Q: What does GFN1-xTB (tight binding) give for B2AsP in Pmc21, No. 26?
A: The mixing energy relative to BP and BAs in the P63mc structure is 10.77 meV/atom.

Task: estimate the MS-B86bl result for B4As3P in Cm.
Answer: mixing energy relative to BP and BAs in the P63mc structure 13.24 meV/atom